First-principles data

formula & case & method & remark & smallest bond length d(Si–O) [angstrom] & length of the longest silicon–oxygen bond [angstrom] & d(Si–O_ads) [angstrom] \\
\hline
dried a-SiO2 slab with a free OH coverage of 1.4 nm⁻² and strained Si exposed at the surface & surface Si atom (bonded to 4 O, and to O of the adsorbate; 1.5 Å below the adsorbate-free surface's top heavy atom) beside intact adsorbed MeSO3H, coverage 0.69 per nm² & r2SCAN+rVV10 & one small patch, and a learned potential made the glass; the surface is metastable, as it has a lower form; at best metastable, as a reacted form is lower & 1.70 & 1.75 & 1.81 \\